{"formula": "loss of H⁺ from [Co(C6H6O7)(H2O)3]⁺ to give [Co(C6H5O7)(H2O)3] in water", "case": "ligand, in any protonation state: citrate", "xc": "PBE0-D3(BJ)/SMD//B3LYP-D4 with 12 explicit outer waters", "remark": "the same calculation in ωB97M-V/SMD missed its lab check; the method's mean absolute error on like measurements is 2.2 log units; a species may have a lower form", "dissociation constant (pKa, 25 °C)": -1.2}